| Crystal | Space group | Theory | Maximum on-site magnetic moment [Bohr magnetons] | μ_0M_s [T] | Energy gain of the FM state over the most stable alternative spin configuration [meV per magnetic atom] |
|---|---|---|---|---|---|
| Rb2HgMnCl6 | Fm-3m | r2SCAN+U | 4.45 | 0.00 | -22 |